{"formula": "SiH₃N(CH₃)₂ on Si-terminated Mo₃Si(110)", "xc": "detailed balance with unit sticking on rev-vdW-DF2", "remark": "this method missed its lab check on binding energies", "common logarithm of the desorption rate coefficient k_des in s⁻¹ at 200 °C": -4.4, "common logarithm of the desorption rate coefficient k_des in s⁻¹ at 300 °C": -0.3, "common logarithm of the desorption rate coefficient k_des in s⁻¹ at 400 °C": 2.5}
{"formula": "monoclinic ZrO2", "sg": "P21/c", "case": "Re on Zr's site, net spin 1 μB at charge -2 and 0 μB at charge -3", "xc": "HISS", "remark": "one charge is never the lowest (negative U); the spin is unsure; such values missed their lab check", "E_rel (q = -2, from the q = -3 geometry) [eV]": 1.20, "E_rel (q = -3, from the q = -2 geometry) [eV]": 1.08}
{"formula": "amorphous indium gallium zinc oxide with an atomic ratio of In:Ga:Zn = 2:1:1", "case": "Zn atom (bonded to 5 O at 2.01 to 2.15 Å), non-defective cell, melt-quench realization 1", "xc": "LAK on r2SCAN geometries", "remark": "such values missed their lab check; a learned potential made the glass", "⁶⁷Zn quadrupolar coupling constant C_Q [MHz]": -8.7}
{"formula": "bixbyite indium sesquioxide", "sg": "#206", "case": "W–O defect pair (W_In–Oᵢ), charge +3, on the In site with 6 O at 2.13 to 2.23 Å, atom: W with 7 O at 1.87 to 2.06 Å, part of the defect", "xc": "r2SCAN", "net Bader charge on W in the ground state [e]": 3.01}
{"formula": "the gas-phase dissociative electron attachment e⁻ + ZnCl2(PMe3) → ZnCl(PMe3) + Cl⁻", "xc": "r2SCAN-D4//ωB97X-D3(BJ)", "remark": "not checked against measurements", "0 K thermochemical limit for the reaction [eV]": 1.07}
{"formula": "gas-phase ion-pair formation e⁻ + Hf(NMe2)(OMe) → Hf(NMe2)⁺ + OCH3⁻ + e⁻", "xc": "ωB97M-V//ωB97X-D3(BJ)", "remark": "not checked against measurements", "0 K thermochemical limit for the reaction [eV]": 9.52}
{"formula": "amorphous InGaZnO4 (cooled at 3 K/ps)", "case": "O atom (neighbours Zn at 1.97 Å (which has 4 O), Zn at 1.98 Å (4 O), In at 2.22 Å (6 O), In at 2.35 Å (5 O); 2.48 Å from the defect) at an O vacancy holding one H (charge +1; as H on metal; the missing O was bonded to 2 In and 1 Zn; nearest metals Zn at 2.1 Å, In at 2.1 Å, In at 2.1 Å, Ga at 3.0 Å and Zn at 3.5 Å)", "xc": "HSE06 on r2SCAN geometries", "remark": "such values missed their lab check; a learned potential made the glass", "C_Q(¹⁷O) [MHz]": -4.44, "EFG tensor asymmetry": 0.69}
{"formula": "O interstitial in an amorphous Ga-Zn mixed oxide (Ga:Zn = 2:1 by moles of metal)", "case": "charge -2, as an oxide ion, with O bonded to Zn at 1.93 Å, Zn at 1.96 Å, Ga at 2.04 Å, Zn at 2.09 Å", "xc": "r2SCAN", "remark": "a learned potential made the glass", "largest harmonic vibrational wavenumber with only the defect atoms free to move [1/cm]": 577, "Bader charge on that O atom [e]": -1.30}
{"formula": "defect-pyrochlore CaGeO3", "case": "stress-free, space group Fd-3m", "xc": "HSE06 on r2SCAN+rVV10 geometries", "remark": "not checked against measurements; the defect-pyrochlore cell's phonons weren't tested", "calculated energy band gap [eV]": 1.4}
{"formula": "dissociation of adsorbed N₂O into adsorbed N₂ and O on Cu(111)", "xc": "optB88-vdW//rev-vdW-DF2", "remark": "not checked against measurements", "ΔE of reaction with adsorbates at infinite separation [eV]": -2.05}
{"formula": "solid Nb(C9H20N3)(NMe2)4 (C9H20N3 has SMILES CCN=C([N-]C(C)(C)C)N(C)C)", "case": "molecular solid, space group: P21/c, formula units per primitive cell: 4, packing: hypothetical, from the Ta analog", "xc": "rev-vdW-DF2", "remark": "this method missed its lab check on differences between like compounds; probably too high, as the crystal has no thermal expansion or disorder", "ΔS_subl (T = 298 K, P = 1 bar) [J/(mol K)]": 224}
{"formula": "hydrogenated amorphous silicon carbonitride (SiCN:H) with 39% H (modelled as Si36N22C28H54)", "case": "reaction Si-CH3 + CH3OH → Si-OCH3 + CH4 of one molecule with one Si-CH3 bond, at one 1.86 Å bond picked for a low product, with the attacked Si bonded to 1 H, 2 N and 1 C, and the leaving C to 3 H and 1 Si at angles of 105°, 107° and 120° to the bond", "xc": "rev-vdW-DF2 on r2SCAN+rVV10 geometries", "remark": "barely checked against measurements; the glass is a bond-switching model; probably about 0.2 eV too low, to judge by coupled cluster on molecules", "TS energy (relative to the isolated molecule and bare glass) [eV]": 2.10, "activation energy E_a from the lowest-energy pre-reaction state at the bond [eV]": 2.42}
{"formula": "amorphous Si2N2O with 1.7 NH2, 3.4 OH and 3.4 NH per nm²", "case": "reaction N-H* + SiH3Cl → N-SiH3* + HCl, 1.18 nm² cell, gas at 10 Pa", "xc": "transition-state theory on rev-vdW-DF2//r2SCAN+rVV10", "remark": "this method missed its lab check on sticking probabilities; its edge-sharing tetrahedra may be unusually reactive; one patch of a glass that a learned potential made; the saddle may be that of another motion; the slab has a lower form", "log10 of the rate constant from the adsorbed state in s⁻¹ at 250 °C": 5.2}
{"formula": "two-atom system of uncharged Be and Sc in free space", "case": "lowest electronic state found, relative to the separated-atom limit", "xc": "scalar-relativistic CCSD(T)", "remark": "not checked against measurements", "interatomic potential at 0.07 Å [eV]": 10725.8, "interatomic potential at 0.1 Å [eV]": 6353.2, "interatomic potential at 0.125 Å [eV]": 4480.3, "interatomic potential at 0.15 Å [eV]": 3327.8, "interatomic potential at 0.2 Å [eV]": 2013.5, "interatomic potential at 0.25 Å [eV]": 1296.3}
{"formula": "elementary step Mo(NH₂)I* → MoI* + NH₂* on the Mo/N termination of β-Mo₂N(001)", "xc": "optB88-vdW//rev-vdW-DF2", "remark": "the same calculation in rev-vdW-DF2 missed its lab check; the program warned about an electronic state", "E_a from the adsorbed reactant [eV]": 1.14}
{"formula": "amorphous Ga-Zn-O with Ga:Zn = 5:1", "case": "Ga atom (bonded to 4 O; 3.33 Å from the defect) at an O vacancy (charge +2; the missing O was bonded to 3 Ga and 1 Zn; nearest metals Ga at 2.1 Å, Ga at 2.3 Å, Ga at 2.8 Å, Zn at 2.9 Å and Ga at 3.1 Å)", "xc": "HSE06 on r2SCAN geometries", "remark": "such values missed their lab check; a learned potential made the glass; includes a lasting rearrangement of the glass", "nuclear quadrupole coupling constant C_Q of ⁷¹Ga [MHz]": -13.5}
{"formula": "Cs adatom on suspended graphene with a double vacancy in which 4 of the edge carbons are substituted by O", "case": "at the top of the penetration barrier", "xc": "r2SCAN+rVV10", "normal distance to the central plane of the 2D layer [Å]": 0.02, "q_Bader(Cs) [e]": 0.86, "shortest Cs–O distance d_min [Å]": 2.53, "shortest Cs–C distance d_min [Å]": 2.58, "sheet deformation energy [eV]": 5.53}
{"formula": "α-cristobalite SiO₂(101) surface with a single-silanol density of 4.9 nm⁻²", "case": "reaction O-SiMe3* + GaMe3 → O-GaMe2* + SiMe4 (inhibitor's displacement; following O-H* + SiMe3(NMe2) → O-SiMe3* + HNMe2; the grafted Si is bonded to one O of the surface), surface cell area 1.63 nm²", "xc": "ωB97M-V//r2SCAN+rVV10", "remark": "not checked against measurements", "adsorption energy prior to reaction, negative for binding [eV]": -0.86, "reaction energy ΔE, separated reactants → separated products [eV]": 0.05, "reaction energy for the lowest-energy site found, between separated reactants and separated products [eV]": -0.14, "E_rxn with the gaseous product still adsorbed, relative to the separated reactants [eV]": -0.43, "desorption energy of the gaseous product [eV]": 0.48}
{"formula": "the gas-phase dissociation GeH2(iPr)⁺ → GeH2 + iPr⁺", "xc": "ωB97M-V//ωB97X-D3(BJ)", "remark": "not checked against measurements", "D(0 K) [eV]": 2.01}
{"formula": "the gas-phase dissociative electron attachment e⁻ + SnF4(NCMe) → SnF3(NCMe)⁻ (as loosely held pieces) + F", "case": "NCMe: acetonitrile", "xc": "ωB97M-V//ωB97X-D3(BJ)", "remark": "not checked against measurements", "0 K thermochemical limit for the reaction [eV]": 0.47}
{"formula": "Ge (germanium)", "case": "Hf interstitial, lowest-energy structure on the migration pathway", "xc": "PBEsol", "remark": "the same calculation in r2SCAN missed its lab check", "charge-state +2 relaxation volume, Fermi level pinned to the valence band edge [Å³]": 26.0, "relaxation volume of the defect with charge +2, electron chemical potential at the CBM [Å³]": 40.1}
{"formula": "amorphous Ga-Zn-O with Ga:Zn = 1:5", "case": "Zn atom (bonded to 3 O; to 4 O without the defect; 2.42 Å from the defect) at an O vacancy (charge +2; the missing O was bonded to 1 Ga and 3 Zn; nearest metals Zn at 2.3 Å, Zn at 2.4 Å, Ga at 2.7 Å, Zn at 2.7 Å and Zn at 3.2 Å)", "xc": "LAK on r2SCAN geometries", "remark": "such values missed their lab check; a learned potential made the glass", "⁶⁷Zn quadrupolar coupling constant C_Q [MHz]": 57.9}
{"formula": "the fourth transition state in the aqueous cleavage of the Si-N bond of SiF3-NH2 (a cluster model of silicon nitride) by F⁻", "case": "3 further explicit waters, etchant at 1 mol/L, associative path; at this point: Si-N breaks", "xc": "ωB97M-V/SMD//B3LYP-D4", "Wiberg bond index of the Si–N bond to the leaving group": 0.06, "IAO atomic charge at the Si centre [e]": 2.03, "charge of the departing N atom in the intrinsic atomic orbital basis [e]": -0.87}
{"formula": "gaseous CH2tBu⁻", "case": "singlet, anion of: neopentyl radical", "xc": "ωB97X-D3(BJ)", "ZPVE [eV]": 3.911}